| Compound | Space group | Functional | Calculated E$_g$ [eV] |
|---|---|---|---|
| Fe7Si | I4/mmm | hybrid DFT (HSE06) | 0.00 |